W₃MoGeSi₇ (Pmm2), neutral Ge on the W site (next to 1 Ge and 9 Si), supercell of 24 atoms | GGA-PBEsol | density of states within about 0.4 eV of the Fermi level 0.281 states/eV per atom
Hf₃CN₂ (P3̄m1), B substituting for C, on 1 of 4 sublattice sites | LDA | density of states within about 0.4 eV of the Fermi level 0.255 states/eV per atom